{"formula": "MoF6 adsorbed on bare GaAs(110)", "case": "coverage 0.74 per nm², intact", "xc": "RPBE-D3//r2SCAN+rVV10", "remark": "the same calculation in r2SCAN+rVV10 missed its lab check", "adsorption energy (negative if bound) [eV]": -0.47}
{"formula": "MoF6* on Mo3Si(110) (Si-terminated) with 17.7 Mo per nm² pre-adsorbed", "case": "surface cell area 1.35 nm²", "xc": "rev-vdW-DF2", "remark": "this method missed its lab check on clean surfaces; it may split as it lands", "adsorption energy (negative if bound) [eV]": -5.56}